DFT results

crystal; space group; functional; remark; result; measured
K3LiPt2O6; #12; DFT-PBE; -; cell volume per atom 13.1 Å3/atom; -
Sr3SnRuO7; #107; DFT-r2SCAN; the magnetic order is undecided; magnetic moment per atom 0.17 μB/atom; -
L12 ScAl3; -; DFT-PBE; -; "calculated density 3.02 g/cc; ΔE vs. competing phases -91 meV atom⁻¹; crystal binding energy relative to isolated atoms 4.06 eV atom⁻¹; DOS(EF) 0.33 per eV per atom"; density 3.032 g/cm³ (X-ray density)
DyGa; #63; DFT-PBE; -; "calculated density 8.03 g/cc; ΔE vs. competing phases -39 meV atom⁻¹; DOS(EF) 0.92 per eV per atom"; -